{"compound": "MgHgGeSe4", "space_group": "C2", "method": "DFT-PBE", "calculated band gap [eV]": 0.79}
{"compound": "molybdenum mononitride", "space_group": "P6₃/mmc", "system": "(101̄0) facet, 9.8 Å thick film", "method": "DFT-PBEsol", "mean distance to the nearest neighbour [Å]": 2.110, "distance between the film's outermost nuclei [Å]": 8.728, "shortest distance between two atoms [Å]": 2.077}
{"compound": "PdSeS", "space_group": "P21/c", "system": "(001) surface, 5.6 Å film", "method": "DFT-r2SCAN", "work function [eV]": 5.11}
{"compound": "delafossite AgInO2", "space_group": "R-3m", "system": "(11-20) surface, 6.6 Å film", "method": "vdW-DF-cx", "electron affinity [eV]": 4.62}
{"compound": "AlCu2InO4", "space_group": "P-3m1", "system": "(11-20) surface, 4.7 Å film", "method": "DFT-PBE", "electron affinity [eV]": 4.21}
{"compound": "InGaAl₂N₄", "space_group": "Cm", "system": "neutral point defect Gaᵢ, supercell size: 32 atoms", "method": "PBE0", "calculated widest gap near the Fermi level [eV]": 1.625, "calculated gap between filled and empty levels [eV]": 0.000}
{"compound": "CoNi2Si6", "space_group": "Immm", "system": "(001) surface, 11.3 Å film", "method": "DFT (LDA)", "work function [eV]": 4.97}
{"compound": "GaAl₃As₄", "space_group": "Cm", "system": "(010) facet, 9.9 Å thick film", "method": "HSE06@PBE", "electron affinity [eV]": 3.65}
{"compound": "SnCuPF", "space_group": "P4/mmm", "system": "neutral point defect v_{P}, relative to the pure elements, supercell of 32 atoms", "method": "DFT-PBEsol", "remark": "doubtful: it includes the strain energy of another functional's geometry", "formation energy [eV]": 1.24}
{"compound": "θ-Al2O3", "space_group": "C2/m", "system": "(110) surface, 5.7 Å film", "method": "DFT-PBE", "ionization energy [eV]": 7.13}
{"compound": "Al2CS", "space_group": "R3m", "system": "(11-20) surface, 13.8 Å film", "method": "DFT-PBE", "mean distance to the nearest neighbour [Å]": 2.026, "distance between the film's outermost nuclei [Å]": 12.66, "shortest distance between two atoms [Å]": 1.847}
{"compound": "GeC₂Si₇", "space_group": "Cm", "method": "DFT-PBE", "density of states within about 0.4 eV of the Fermi level [states/eV per atom]": 0.090, "highest zone-centre vibration of the computed cell [cm⁻¹]": 745.7, "energy of mixing from Ge3Si7 and C3Si7 in the Imm2 structure [meV/atom]": 104.7}
{"compound": "titanium orthosilicate", "space_group": "Cmmm", "system": "point defect Ag_{Si}, site fraction 1/4", "method": "DFT-PBEsol", "calculated widest gap near the Fermi level [eV]": 0.688, "calculated gap between filled and empty levels [eV]": 0.000}
{"compound": "In₂Ga₄P₃As₃", "space_group": "P3m1", "system": "point defect Mg_{In} (next to 4 As), site fraction 1/6", "method": "DFT-PBE", "remark": "doubtful", "net spin moment of the cell [μB]": 0.224, "largest spin moment on one atom [μB]": 0.020}
{"compound": "Ga₂AlAsSb₂", "space_group": "P3m1", "system": "(112̄0) facet, 6.4 Å thick film", "method": "DFT-PBE", "remark": "doubtful: it includes the strain energy of another functional's geometry", "surface energy [J/m²]": 0.53}
{"compound": "Lu₂ScTaO₇", "space_group": "Ama2", "method": "WC", "calculated band gap [eV]": 3.28}
{"compound": "Ni2Cu5", "space_group": "C2/m", "system": "(100) surface, 8.2 Å film", "method": "DFT-r2SCAN", "surface energy [J/m²]": 2.00}
{"compound": "Bi₂Te₂S", "system": "sheet", "method": "DFT-PBE", "electron effective mass [electron masses]": 0.11}
{"compound": "TaW2MoSi8", "space_group": "P2/m", "method": "DFT-PBE", "density of states within about 0.4 eV of the Fermi level [states/eV per atom]": 0.240}
{"compound": "AlNbO4", "space_group": "Cmmm", "system": "under +2% of biaxial strain in the (001) plane ({001} on the underlying tetragonal axes)", "method": "DFT-PBE", "lattice constant a [Å]": 6.561, "lattice constant b [Å]": 6.717, "lattice constant c [Å]": 2.967}
{"compound": "Ge₂Si", "space_group": "P3m1", "system": "(112̄0) facet, H-passivated thin film, t = 4.0 Å", "method": "HSE06@PBE", "calculated band gap [eV]": 2.80}
{"compound": "Hf₂Zr₂CN₃", "space_group": "R3m", "method": "RPBE", "density of states within about 0.4 eV of the Fermi level [states/eV per atom]": 0.286}
{"compound": "VZr₂NbO₈", "space_group": "I4̄", "method": "DFT-PBEsol", "formation energy [eV per atom]": -2.97}
{"compound": "CuPt-ordered Ga₂PAs", "system": "(112̄0) facet, 3.9 Å thick film", "method": "DFT-PBEsol", "electron affinity [eV]": 3.76}